PBEsol on HSE06 geometries run on zinc-blende gallium phosphide (space group F4̄3m), substitutional lithium on the gallium site, charge -1, spin 1/2, about C3v symmetry, nucleus: P with 3 Ga at 2.31 to 2.33 Å and 1 Li at 2.33 Å, 3.94 Å from the atom with the most spin, mean of 3 alike (remark: the isotropic part lacks core polarization; in a test radical the isotropic part was over 25% off the all-electron value) finished: isotropic ³¹P hyperfine coupling constant = 16.5 MHz, ³¹P anisotropic hyperfine coupling constant b (A∥ = a + 2b) = 12.3 MHz